First-principles data

Si₂CGe(112̄0) surface (space group P3m1, trigonal), 8.6 Å film by LDA → work function 4.7 eV
ordered Cd₀.₅Zn₀.₅C₂N₂S₂ (space group I4̄, tetragonal), neutral nitrogen on the sulfur site (N_S), 28-atom cell by PBEsol → mean outward shift of the defect site's first shell of neighbours -0.030 Å, largest shift of a host atom 0.225 Å
ThPt₂ (space group Fd3̄m, cubic), lanthanum-on-thorium substitution (La_Th), 1 in 8 by r2SCAN → lattice constant a 7.801 Å, mean distance from the doped site to its 16 nearest neighbours 3.274 Å, change in volume per atom 0.028 %
TaSnS₂(112̄0) surface (space group P6₃/mmc, hexagonal), 4.9 Å film by r2SCAN+rVV10 → computed band gap 0.0 eV [lab value: bulk TaSnS2 (P63/mmc): band gap 0 eV (a metal, no gap)]
Al, (001) film, about 10 Å thick by PBEsol+SOC → density of states within about 0.2 eV of the Fermi level 0.475 states/eV per atom
PbSnSeTe(112̄0) surface (space group R3m, rhombohedral), 8.7 Å film by HSEsol → computed band gap 1.1 eV
ordered W₀.₅Mo₀.₅Te₂ (space group Pmn2₁, orthorhombic) by optB88-vdW → density of states within about 0.4 eV of the Fermi level 0.332 states/eV per atom
MgAg (space group R3̄m, rhombohedral) by LDA → density of states within about 0.4 eV of the Fermi level 0.312 states/eV per atom
GaAl₂As₃(001) surface (space group Immm, orthorhombic), 22.4 Å film by r2SCAN → work function 4.8 eV
ScZr (space group P3m1, trigonal) by LDA → density of states within about 0.4 eV of the Fermi level 1.435 states/eV per atom
Al3InP2As2 (space group Fmm2) by PBE → highest zone-centre vibration of the computed cell 398.6 cm⁻¹, energy of mixing from In2PAs and Al2PAs in the P-4m2 structure 5.346 meV/atom
InGa₃Al₂P₆ (space group R3, rhombohedral), neutral gallium on the phosphorus site (Ga_P) (site 3 of 4), 24-atom cell by WC (remark: doubtful) → computed widest gap near the Fermi level 0.703 eV
Ga₂AlP₃(112̄0) surface (space group P3m1, trigonal), 5.7 Å film by MS2 → electron affinity 5.1 eV
SnGe₂N₄ (space group P2₁/m, monoclinic), neutral germanium vacancy (V_Ge) (site 1 of 2), 28-atom cell, from the pure elements by r2SCAN+rVV10 (remark: doubtful: it includes the strain energy of another functional's geometry) → formation energy 9.1 eV
rocksalt NbC (space group Fm3̄m, cubic), neutral oxygen at an interstitial site (Oᵢ), 32-atom cell by PBE → largest shift of a host atom 0.318 Å
Zr₂Co₂In (space group P4/mbm, tetragonal) by PBEsol → density of states within about 0.2 eV of the Fermi level 0.904 states/eV per atom
TaNb₂C₃(010) surface (space group Immm, orthorhombic), 4.5 Å film by SevenNet-l3i5 (machine-learned potential) → surface energy 1.5 J/m2
Si₃CGe₂(100) surface (space group I4̄m2, tetragonal), 7.3 Å film, hydrogen-capped by PBE → ionization potential 4.1 eV
ordered Si₀.₅Ge₀.₂₅Sn₀.₂₅ (space group P4̄m2, tetragonal), neutral silicon vacancy (V_Si), 32-atom cell by r2SCAN → mean outward shift of the defect site's first shell of neighbours -0.202 Å, largest shift of a host atom 0.431 Å
Cu4MnCdSn2S8 (space group Amm2) by r2SCAN+rVV10 → formation energy -0.6 eV/atom
KRbSn₂O₃ (space group R3̄m, rhombohedral), antimony-on-tin substitution (Sb_Sn), 1 in 8 by PBEsol (remark: doubtful) → net spin moment of the cell 0.405 μB, largest spin moment on one atom 0.048 μB
PdPb₂ (space group I4/mcm, tetragonal), silver-on-palladium substitution (Ag_Pd), 1 in 8 by r2SCAN → density of states within about 0.4 eV of the Fermi level 0.443 states/eV per atom
Hf₂IrAgSn₂ (space group R3m, rhombohedral), niobium-on-hafnium substitution (Nb_Hf) (4-fold site), 1 in 8 by r2SCAN (remark: doubtful: the moment doesn't fit the electron count, so bands are partly filled on this k-mesh) → net spin moment of the cell 0.800 μB, largest spin moment on one atom 0.645 μB
hcp Lu(0001) surface, 10.7 Å film by r2SCAN+D3(BJ) (remark: doubtful: it includes the strain energy of another functional's geometry) → surface energy 1.4 J/m2